DFT results

| formula | symmetry | system | functional | remark | E_vac − EF [eV] |
|---|---|---|---|---|---|
| VCoAg | Imm2 | (100) surface, 5.9 Å film | PBE | doubtful | 4.2 |
| orthorhombic CuCoCr | Imm2, #44 | (100) surface, 3.7 Å film | optB88-vdW | doubtful | 4.2 |